Computed values

Q: What does DFT-r2SCAN give for a neutral vacancy on the oxygen sublattice (VO) in Ba2TiRuO6 (I4/mmm) (30-atom host supercell)?
A: The D(E) averaged from about 0.4 eV below to about 0.4 eV above EF is 0.256 states/eV per atom, the spin polarisation near the Fermi level is -95.80 %, the total magnetization of the cell is 6 Bohr magnetons and the largest atomic spin magnetic moment is 1.714 Bohr magnetons.

Q: What does DFT-PBEsol give for a neutral vacancy on the palladium sublattice (VPd) (site 5 of 5) in Mg3Pd12Al (P4/mmm) (32-atom host supercell)?
A: The D(E) averaged from about 0.4 eV below to about 0.4 eV above EF is 0.787 states/eV per atom.

Q: What does r2SCAN+D3(BJ)-ATM give for a neutral vacancy on the palladium sublattice (VPd) (5-fold site) in Y2Pd3RhGe4 (P-4m2) (40-atom host supercell)?
A: The D(E) averaged from about 0.4 eV below to about 0.4 eV above EF is 0.468 states/eV per atom.

Q: What does DFT-r2SCAN give for CrMnRu2 (C2/m)?
A: The D(E) averaged from about 0.4 eV below to about 0.4 eV above EF is 0.921 states/eV per atom, the spin polarisation near the Fermi level is 79.96 % and the largest atomic spin magnetic moment is 3.368 Bohr magnetons.

Task: estimate the DFT-r2SCAN result for LiBa2RuO6 (Fm-3m).
Answer: D(E) averaged from about 0.4 eV below to about 0.4 eV above EF 0.380 states/eV per atom, spin polarisation near the Fermi level 73.78 % and largest atomic spin magnetic moment 0.607 Bohr magnetons

Task: estimate the DFT-HSE06 result for MgZrRuRh (P4mm).
Answer: D(E) averaged from about 0.4 eV below to about 0.4 eV above EF 0.332 states/eV per atom

Task: estimate the DFT-PBEsol result for Mn3NiSn8 (P422) (remark: not the ground state).
Answer: D(E) averaged from about 0.4 eV below to about 0.4 eV above EF 0.673 states/eV per atom, spin polarisation near the Fermi level -32.38 % and largest atomic spin magnetic moment 2.502 Bohr magnetons

Task: estimate the r2SCAN+SOC result for a neutral vacancy on the antimony sublattice (VSb) in Sc4GaC2Sb (P-6m2) (32-atom host supercell).
Answer: D(E) averaged from about 0.4 eV below to about 0.4 eV above EF 0.346 states/eV per atom

Q: What does GAM give for W4Ni9 (R-3m)?
A: The D(E) averaged from about 0.4 eV below to about 0.4 eV above EF is 1.190 states/eV per atom.

Q: What does r2SCAN+SOC give for Eu2SO6 (C2/c)?
A: The D(E) averaged from about 0.4 eV below to about 0.4 eV above EF is 0.373 states/eV per atom, the largest atomic spin magnetic moment is 5.890 Bohr magnetons and the largest single-atom μ_orb (magnitude) is 0.431 Bohr magnetons.

Task: estimate the DFT-PBEsol result for a neutral vacancy on the titanium sublattice (VTi) in Ti2IrRh9 (P4/mmm) (48-atom host supercell).
Answer: D(E) averaged from about 0.4 eV below to about 0.4 eV above EF 0.958 states/eV per atom

Q: What does DFT-r2SCAN give for a neutral vanadium-on-tantalum antisite defect in Ta2VW3 (P4/mmm) (24-atom host supercell)?
A: The D(E) averaged from about 0.4 eV below to about 0.4 eV above EF is 0.800 states/eV per atom.